First-principles data

| compound | space group | system | theory | result |
|---|---|---|---|---|
| tetragonal Ga₂SbAs | P4̄m2 | superlattice, 3/3 stacking | PET-OMAD-S (machine-learned potential) | volume 25.5 Å³/atom |
| Mo4NiPtAg2 | Pmm2 | 1 + 1 superlattice | PW91 | density of states within about 0.4 eV of the Fermi level 0.765 states/eV per atom |